{"formula": "m-zirconia", "case": "Ta_Zr–N_O, charge -1, spin 1/2, on the O site with 4 Zr at a mean 2.21 Å, about C1 symmetry, nucleus: Zr with 6 O at 2.08 to 2.29 Å and 1 N at 2.12 Å, 3.93 Å from the atom with the most spin", "xc": "DD-PBE0 on HSE06 geometries", "remark": "hardly checked against measurements for such a metal; the isotropic part lacks core polarization", "⁹¹Zr anisotropic hyperfine coupling constant b (A∥ = a + 2b) [MHz]": -1.14}